Calculated properties

Compound  System  Functional  Remark  Quadrupole coupling C_Q of ¹⁷O [MHz]
amorphous InGaZnO4  O atom (bonded to 1 In, 1 Ga and 1 Zn; 2.54 Å from the defect) at an O vacancy (charge 0; the missing O was bonded to 1 Ga and 2 Zn; nearest metals Zn at 1.6 Å, Ga at 1.7 Å, Zn at 1.8 Å, Zn at 2.7 Å and Zn at 3.3 Å)  LAK on r2SCAN geometries  such values missed their lab check; a learned potential made the glass  4.07